## gas-phase reaction WO2I2 + SiH4 → WO2HI + SiH3I
transition-state theory on ωB97M(2)//PBE0-D3(BJ) results
remark: not checked against measurements
log10 of the rate per molecule in s⁻¹ at a co-reactant partial pressure of 100 Pa and 200 °C: -10.1
log10 of the rate per molecule in s⁻¹ at a co-reactant partial pressure of 100 Pa and 300 °C: -7.8
log10 of the rate per molecule in s⁻¹ at a co-reactant partial pressure of 100 Pa and 400 °C: -6.2